formula, functional, remark, ΔE for dissociative chemisorption from the free gas [eV]
one H2O molecule on free-standing graphene with a trivacancy, HSE06-D3(BJ) on r²SCAN+rVV10 geometries, "r2SCAN+rVV10 missed its lab check on the few such cases measured; bonds of the sheet break open; one such state, which may not be the lowest", -3.62